| Formula | Symmetry | Case | Functional | Result | lab value |
|---|---|---|---|---|---|
| BaGa4Sn | P3m1 | (11-20) surface plane, 4.8 Å film | PET-OMat-S (machine-learned potential) | E_surf 0.4 J m⁻² | - |
| Ge3Si13 | Cm | neutral missing Si atom (site 12 of 13), 32-atom cell | PBEsol | average displacement of first-nearest-neighbor atoms away from the defect site -0.208 angstrom; displacement d_max of the most displaced host atom 0.422 angstrom | - |
| B1 LiCl | - | neutral missing Li atom, 32-atom cell | PBEsol | theoretical widest band gap in the vicinity of the Fermi level 6.375 eV; theoretical HOMO-LUMO energy gap ΔEHL 0.000 eV | undoped LiCl (NaCl structure, Fm-3m): band gap 9.4 eV |
| CuIn5Se8 | F-43m | neutral Cu-on-In antisite (4-fold site), 28-atom cell, from the pure elements | PBEsol | formation energy E_f 1.7 eV | - |